DFT results

SiH3(NEt2) adsorbed on amorphous HfO2 with 6.7 OH per nm², coverage 0.84 per nm², intact by r2SCAN+rVV10 (remark: one small patch, and a learned potential made the glass) -> shortest interfacial N-Hf bond, adsorbate N to substrate Hf 2.68 Å, largest Si-N bond length change, adsorbed minus free molecule 0.061 Å, largest C-N bond length change, adsorbed minus free molecule 0.036 Å, largest Si-H bond length change, adsorbed minus free molecule -0.010 Å